First-principles data

We ran r2SCAN on Ga2InAu4Ca [No. 166] and found that its volume is 20.5 Å³/atom. We ran r2SCAN on Sn2Ga2Ag [No. 127] and found that its states at the Fermi level is 0.41 per eV per atom. We ran r2SCAN on LaScP2 [R-3m] and found that its nearest neighbours (Sc–P) is 2.74 Å and its nearest neighbours (La–P) is 2.96 Å. We ran r2SCAN on Nb3HfMg2N6 [No. 12] and found that its plasma frequency is 3.35 eV, its rms Fermi velocity is 3.95 ×10⁵ m/s, its resistivity times mean free path is 19.0 ×10⁻¹⁶ Ω m², its lowest plasma frequency is 2.26 eV, its highest plasma frequency is 4.25 eV and its resistivity times mean free path along best axis is 12.7 ×10⁻¹⁶ Ω m². When K2Nd2PaSe6 [C2/m] is calculated with HSE06 (remark: 4f levels left out), the calculated least direct gap is 2.01 eV. When Y3Au4In7 [C2/m] is calculated with r2SCAN, the electrons per atom (filled shells, In 5p) is 2.3 and the band centre from the Fermi level (filled shells, In 5p) is -3.33 eV. When Ru2La2Ge2B [No. 12] is calculated with r2SCAN, the reflectance (450 nm) is 43 %, the reflectance (550 nm) is 46 %, the reflectance (633 nm) is 45 % and the reflectance (650 nm) is 44 %. We ran r2SCAN on Bi2IrSc4 [No. 140] and found that its calculated band gap with spin-orbit coupling is 0.00 eV. When Ca3Ru4Sn4 [I-43m] is calculated with r2SCAN, the electrons per atom (filled shells, Ru 4d) is 7.6, the band centre from the Fermi level (filled shells, Ru 4d) is -2.18 eV, the electrons per atom (filled shells, Sn 5s) is 1.5, the band centre from the Fermi level (filled shells, Sn 5s) is -7.77 eV, the electrons per atom (filled shells, Sn 5p) is 3.1 and the band centre from the Fermi level (filled shells, Sn 5p) is -2.72 eV. We ran r2SCAN on ZnPt3Y2 [No. 69] and found that its permittivity at 633 nm (ε1) is 1.1 and its permittivity at 633 nm (ε2) is 15. We ran r2SCAN on monoclinic YKRb2F6 and found that its energy of formation is -3.58 eV/atom. When CaMgPt2Ge2 [P-3m1] is calculated with r2SCAN, the colour CIELAB (L*) is 80, the colour CIELAB (a*) is 3, the colour CIELAB (b*) is 22 and the colour CIELAB (C*) is 22. When TiTeSe [P3m1] is calculated with r2SCAN+rVV10, the electrons per atom (filled shells, Se 4p) is 4.5 and the band centre from the Fermi level (filled shells, Se 4p) is -3.44 eV. We ran r2SCAN on PbPdCa [No. 189] and found that its electrons per atom (filled shells, Pd 4d) is 9.5, its band centre from the Fermi level (filled shells, Pd 4d) is -2.88 eV, its electrons per atom (filled shells, Pb 6s) is 1.7, its band centre from the Fermi level (filled shells, Pb 6s) is -8.76 eV, its electrons per atom (filled shells, Pb 6p) is 3.1 and its band centre from the Fermi level (filled shells, Pb 6p) is -2.32 eV. When SnRhU [No. 189] is calculated with r2SCAN, the energy of formation is -0.65 eV/atom. We ran r2SCAN+rVV10 on Hg5S4Cl2 [Cm] and found that its energy of formation is -0.34 eV/atom. When RuAl3 [P42/mnm] is calculated with r2SCAN shifted to the HSE06 gap, the refractive index at long wavelengths is 4.01, the electronic permittivity is 16.1, the refractive index at 589 nm is 4.33, the birefringence at long wavelengths is 0.034, the birefringence at 589 nm is 0.001 and the onset of direct absorption at 1 per μm is 1.35 eV. When Sn2Ir2La [No. 139] is calculated with r2SCAN, the wavelength (dip in reflectance) is 700 nm and the reflectance (dip in reflectance) is 40 %. When ZrAs2O7 [Pnnm] is calculated with r2SCAN shifted to the HSE06 gap, the onset of direct absorption at 1 per μm is 6.13 eV, the calculated onset above band gap is 0.55 eV, the onset of direct absorption at 10 per μm is 6.85 eV, the direct absorption at 589 nm is 0.00 per μm and the efficiency of an ideal solar cell 0.5 μm thick by direct absorption is 0.0 %. When TcOF3 [No. 19] is calculated with HSE06, the calculated least direct gap is 1.53 eV. We ran r2SCAN on Al3Cu2NiZrY2 [No. 38] and found that its absorption of a small sphere in water (400 to 700 nm) is 16 μm²/μm³ and its absorption of a small sphere in water (700 to 1350 nm) is 5.9 μm²/μm³. We ran r2SCAN+rVV10 on ScKCs2As2 [No. 72] and found that its nearest neighbours (Sc–As) is 2.69 Å, its nearest neighbours (K–As) is 3.28 Å and its nearest neighbours (Cs–As) is 3.68 Å. We ran r2SCAN on ScFe2Al10 [Cmcm] and found that its mean interband ε2 from 800 to 2500 nm is 38. When PSeS3 [P21/c] is calculated with r2SCAN+rVV10 shifted to the HSE06 gap, the refractive index at 589 nm (at 4° from a) is 2.45, the refractive index at 589 nm (along b) is 2.49 and the refractive index at 589 nm (nearly perpendicular to the ab plane) is 2.89.